{"compound": "Ga3BN4", "space_group": "P-43m", "method": "PET-OMAD-S (machine-learned potential)", "energy of mixing from BN and GaN in the F-43m structure [meV/atom]": 192.6}